Crystal	Symmetry	System	Theory	Remark	Result
Al₂GaB₂P₅	Cm	+1.5% uniaxial strain along [010]	HSE06	-	lowest optical phonon at the zone centre (negative if imaginary) 110.7 cm⁻¹
MgCdZnO₃	R3m	-	GW (G0W0 from r²SCAN)	-	calculated smallest direct gap 1.978 eV
VInO₂	R3̄m	-	vdW-DF-C09	-	volume 13.1 Å³ per atom
PbAl₂S₄	I422	-	PBEsol+SOC	-	electron effective mass 0.26 electron masses
ordered KNaSe₀.₅Te₀.₅	P4mm	-	r²SCAN+D3(BJ)	-	volume 30.9 Å³ per atom
WMoSn	I4/mmm	-0.5% biaxial strain in the (001) plane	r²SCAN	without LO-TO splitting	highest zone-center phonon 254 cm⁻¹
NaLiPd₃O₄	Imm2	-	LDA	doubtful: it includes the strain energy of another functional's geometry	formation energy -1.15 eV per atom
Ag₂Sn₃	P3̄m1	-	HSE06	-	formation energy 0.14 eV per atom